Formula; Space group; Functional; Volume [Å³ per atom]
ordered ZnS₀.₄Se₀.₄Te₀.₂; No. 44; MACE-MPA-0 (machine-learned potential); 23.4